- hydroxylated α-Al2O3 substrate, (0001) face, bridging OH site density 15.3 nm⁻², reaction O-HfCl3* + H2O → O-HfCl2(OH)* + HCl (co-reactant's ligand exchange; following O-H* + HfCl4 → O-HfCl3* + HCl; the grafted Hf is bonded to one O and two OH of the surface), 1.37 nm² cell: transition-state theory on r2SCAN+rVV10 (remark: this method missed its lab check on barriers; the products lie above the transition state) log10 of the rate of crossing the barrier in s⁻¹ (from the gas at 1 Torr, per free site, 100 °C) 4.1, log10 of the rate of crossing the barrier in s⁻¹ (from the gas at 1 Torr, per free site, 200 °C) 3.9, log10 of the rate of crossing the barrier in s⁻¹ (from the gas at 1 Torr, per free site, 300 °C) 3.8, log10 of the rate of crossing the barrier in s⁻¹ (from the gas at 1 Torr, per free site, 400 °C) 3.8, log10 of the rate constant of crossing the barrier in s⁻¹ (from the adsorbed state, 100 °C) 4.8, log10 of the rate constant of crossing the barrier in s⁻¹ (from the adsorbed state, 200 °C) 6.7
- Mo3Al8 (C2/m), aluminum on the molybdenum site (Al(Mo)), the 4i Mo site, cell with β = 101°: PBEsol + dilute-defect thermodynamics (remark: not checked against measurements) effective formation energy at low temperature (stoichiometric crystal) 1.71 eV
- gas-phase dissociative ionization e⁻ + TeMe(vinyl) → Te(vinyl) + CH3⁺ + 2 e⁻: B2GP-PLYP-D3(BJ)//ωB97X-D3(BJ) (remark: not checked against measurements) thermochemical threshold energy at 0 K 11.95 eV
- In-Ga-Zn oxide (amorphous, 5:1:6 metal atomic ratio), O atom (bonded to 1 In, 1 Ga and 2 Zn; 2.64 Å from the defect) at an O vacancy holding one H (charge -1; as H on metal; the missing O was bonded to 1 In, 1 Ga and 2 Zn; nearest metals Zn at 1.9 Å, Ga at 1.9 Å, In at 2.2 Å, Zn at 2.3 Å and Zn at 3.4 Å): r2SCAN meta-GGA (remark: not checked against measurements; a learned potential made the glass; it may ionize in a larger cell; metals trap two of the electrons, and in HSE06 such forms are almost never as stable as charge +1; without the cell's charged background, about 0.2 eV higher per unit of positive charge; with the core hole its sign may differ) initial-state O 1s binding-energy shift (relative to its element's mean in the defect-free film) 0.05 eV, initial-state O 1s binding-energy shift (relative to the same atom without the defect) 0.04 eV
- gaseous Ga2(C2H6NO)2(Me)4 in the saturated vapor over solid Ga2(C2H6NO)2(Me)4 (C2H6NO has SMILES CN(C)[O-]), molecular crystal, space group P21/c, 2 formula units per primitive cell: rev-vdW-DF2 (remark: this method missed its lab check on differences between like compounds; melting and decomposition are ignored; this method overstates metal-organics' vapor pressures, on average over tenfold; this functional's sublimation energies depend on the pseudopotentials) mole fraction (at the temperature where the vapor pressure is 1 Torr) 1
- a-TiO2 slab with 4.1 surface OH per nm², reaction MoCl5 → MoCl4* + Cl* at a full inhibitor layer of 3-hexyne (bound by hexyne + H* → C6H11*; 2.7 per nm²), less one molecule per cell,, 1.46 nm² cell: r2SCAN+rVV10 (remark: an unconfirmed saddle; one patch of a glass that a learned potential made) reacting Mo-O distance at the transition state 1.84 Å, reacting Cl-Ti distance at the transition state 2.35 Å, reacting Mo-Cl distance at the transition state 3.07 Å, reacting O-Ti distance at the transition state 2.54 Å
- gaseous GaEtCl2, name: dichloro(ethyl)gallium: ωB97M-V without VV10//ωB97X-D3(BJ) (remark: not checked against measurements) mean static electronic polarizability 12.1 Å³
- dissociation of CH2CCC* into CH2C* and C2* on the Ni/Si-terminated NiSi(111) surface precovered with 13.0 Si atoms per nm², 1.16 nm² cell: RPBE//rev-vdW-DF2 (remark: not checked against measurements; the surface itself rearranges) reaction energy (each species adsorbed separately) 0.32 eV
- Mo(CH2CHCHCH2)2* + O* → Mo(CH2CHCHCH2)* + CH2CHCH(CH2)O* on Mo(110): harmonic transition-state theory on optB88-vdW//rev-vdW-DF2 (remark: the same calculation in rev-vdW-DF2 missed its lab check on barriers; a lower path, on which other bonds change too, may exist; the barrier may be too low, as DFT didn't follow the whole path; the barrier may be far too high, as the path may not begin at the reactant's lowest pose) log10 of the forward rate constant in s⁻¹ (200 °C, per site at unit coverages) -17.5, log10 of the forward rate constant in s⁻¹ (300 °C, per site at unit coverages) -12.0, log10 of the forward rate constant in s⁻¹ (400 °C, per site at unit coverages) -8.2, log10 of the backward rate constant in s⁻¹ (300 °C, per site at unit coverages) 4.8
- bixbyite scandium sesquioxide, pair made of a nitrogen substitutional on oxygen and an oxygen vacancy (N(O)–V(O)), charge -1, atom: Sc with 1 N at 2.10 Å and 4 O at 2.12 to 2.20 Å, 2.1 Å from the defect: PBEsol ΔSCF on r2SCAN geometries (remark: such values missed their lab check, which had only other elements) core-level Sc 2p binding-energy shift (relative to the same site in the perfect crystal) -1.51 eV, core-level Sc 2p binding-energy shift (relative to the mean over Sc's sites in the perfect crystal) -1.53 eV
- aqueous-phase attack of the OH⁻ ion that cleaves the Si–N bond of Si(NHSiH3)(OH)2-NHSiH3 (a cluster representing silicon nitride), 3 further explicit waters, etchant at 1 mol/L, associative path: r2SCAN-D4/SMD//B3LYP-D4 (remark: this method missed its lab check; ωB97M-V's Si-N barriers are far below those from measured etch rates) Gibbs energy barrier at 25 °C (largest rise from the reactants or any minimum reached first) 64.8 kJ/mol, log10 of the Eyring rate per bond in s⁻¹ (25 °C, 1 mol/L of etchant) 1.4
- Ni(111) surface step EtC₅H₄(a) + O(a) → cyclo[C(CHCH3)CHCHCHCH](a) + OH(a): RPBE//rev-vdW-DF2 (remark: the barrier may be too low, as DFT didn't follow the whole path) activation barrier from the separately adsorbed reactants 1.08 eV
- monoclinic ZrO2(-111), hydroxylated (4.5 bridging OH per nm²), bis(dimethylamino)dimethylsilane adsorbed, 1.33 nm² cell, gas at 10 Pa: transition-state theory on HSE06-D3(BJ)//r2SCAN+rVV10 (remark: not checked against measurements; includes a rearrangement of the surface) log10 of the equilibrium fractional coverage by the intact molecule, ignoring reactions (250 °C) -1.2
- aqueous Ge-H bond breaking on germanium (Ge(GeH3)3-H cluster) with HF as the etching species, 3 further explicit waters, etchant at 1 mol/L, direct path with no adduct: r2SCAN-D4/SMD//B3LYP-D4 (remark: this method missed its lab check; ωB97M-V's barriers for Ge and SiGe are far above those from measured etch rates) Gibbs energy barrier at 25 °C (largest rise from the reactants or any minimum reached first) 134.0 kJ/mol, log10 of the Eyring rate per bond in s⁻¹ (25 °C, 1 mol/L of etchant) -10.7
- P6_3mc ZnO with a substitutional Mo_Zn concentration of 8.8×10²⁰ cm⁻³ (2.08% of Zn sites), periodic array of neutral dopants, at the undoped r2SCAN lattice, no spin-orbit coupling: r2SCAN meta-GGA (remark: not checked against measurements) dopant scattering potential for electrons (rms matrix element times cell volume, between states 0.60 Å⁻¹ apart and 1.05 eV from the band edge) 21 eV Å³
- iridium monosilicide (IrSi) (Pnma), C(i) migration: r2SCAN+rVV10 on rescaled r2SCAN geometries (remark: not checked against measurements) migration barrier for diffusion in three dimensions (without zero-point energy) 1.61 eV, migration barrier for diffusion in three dimensions (with zero-point energy from r2SCAN) 1.58 eV